DFT results

Task: estimate the r2SCAN meta-GGA result for the (001) facet of NbAs (I4₁md, no. 109).
Answer: surface energy 2.12 J/m2

Q: What does HSE06 multiphonon capture (equal parabolas, linear coupling) plus radiative capture give for calcium complexed with sulfur in Ga₃₂In₄N₃₆?
A: The log10 of the hole capture coefficient is -6.61 cm³/s.

Q: What does r2SCAN+rVV10 give for HfNH (R-3m, no. 166)?
A: The density is 10.20 g/cm³, the energy above competing phases is 81 meV/atom and the cohesive energy is 5.90 eV/atom.

Task: estimate the r2SCAN+D4 result for the (10-10) facet of CdGeI₃ (P-31m, no. 162) (remark: perhaps lowered by a distortion).
Answer: surface energy 0.11 J/m2

Task: estimate the r2SCAN meta-GGA result for La2C2Cl (Imma).
Answer: magnetic moment 0.00 μB/atom

Task: estimate the a hydrogen-like model (on r2SCAN's band mass) result for a substitutional F impurity at the O site (F_O) in ordered Ga₁.₅Al₀.₅O₃ (R3, no. 146) (remark: a hydrogen-like estimate).
Answer: dopant donor level below the conduction-band bottom, by HSE06 0.02 eV and defect's deepest level by HSE06, from the nearer band edge 0.02 eV

Q: What does r2SCAN meta-GGA give for Li₂SiS₃ (Cmc2₁, no. 36)?
A: The magnetic moment is 0.00 μB/atom.

Task: estimate the band alignment in G0W0 (on r2SCAN's bands) result for the (10-14) surface of TlBO3 (R-3c).
Answer: ionisation energy by G0W0 8.25 eV